{"compound": "Bi2Sb4SeTe8", "space_group": "Cm, monoclinic", "system": "ε_biax = +3.6% in the (001) plane, all other strains zero", "method": "HSE06+D3", "computed direct band gap [eV]": 0.637, "E_strained − E_unstrained [meV atom⁻¹]": 22.31, "mean in-plane stress σ∥ (positive = tensile) [GPa]": 2.811}
{"compound": "Sb2Si3S9", "space_group": "P63/m", "system": "+2% biaxial strain in the (0001) plane", "method": "DD-PBE0", "computed direct band gap [eV]": 2.896}